{"formula": "bare Ir(111)", "case": "ordered monolayer of the phosphonic acid C11H23O3P (R-PO(OH)2 → RPO3H* + ½ H2, R = undec-10-enyl), 3.93 molecules per nm², 1 per cell", "xc": "BEEF-vdW on rev-vdW-DF2 geometries", "remark": "not checked against measurements", "bare-substrate work function [eV]": 5.71}
{"formula": "clean Al(111)", "case": "ordered monolayer of the thiol C6H5F9S (R-SH → RS* + ½ H2, R = 1H,1H,2H,2H-perfluorohexyl), areal density 3.63 nm⁻², 1-molecule supercell", "xc": "BEEF-vdW on rev-vdW-DF2 geometries", "remark": "not checked against measurements", "bare-substrate work function [eV]": 4.29}
{"formula": "bare WC(0001), ending in W", "case": "ordered monolayer of the thiol C12H26S (R-SH → RS* + ½ H2, R = dodecyl), areal density 4.55 nm⁻², 1-molecule supercell", "xc": "optB88-vdW on rev-vdW-DF2 geometries", "remark": "not checked against measurements; noisy by about 0.05 eV", "bare-substrate work function [eV]": 5.07}
{"formula": "clean Pd(111)", "case": "ordered monolayer of the amine C12H27N (R-NH2 → RNH2*, R = dodecyl), areal density 5.09 nm⁻², 1-molecule supercell", "xc": "optB88-vdW on rev-vdW-DF2 geometries", "remark": "not checked against measurements; r2SCAN+rVV10's magnetism here may be an artefact; noisy by about 0.05 eV", "bare-substrate work function [eV]": 5.59}